Calculated properties

Crystal; System; Functional; Remark; Electronic energy of the 1st intermediate (target bond intact, non-water ligand added to the metal) minus the sum of the electronic energies of the isolated reactants [kJ mol⁻¹]; Electronic energy of the second transition state (2 hydrogen transfers) with respect to the isolated reactants [kJ mol⁻¹]; IM2 electronic energy vs. isolated reactants (non-water ligand added to metal, target bond unbroken) [kJ mol⁻¹]; Electronic energy of TS3 (Zr-O bond cleavage) relative to the separated reactants [kJ mol⁻¹]
the aqueous cleavage of the Zr-O bond of ZrF3-OZr(OH)3 (a cluster model of ZrO2) by HF; 3 further explicit waters, etchant at 1 mol/L, a path on which the metal first binds the new group; ωB97M-V/SMD//B3LYP-D4; "this method missed its lab check; includes the metal's uptake of water; the metal may hold too few waters; forms with a further bridge, which can be much lower, were left out"; -217.6; -145.7; -218.6; -160.3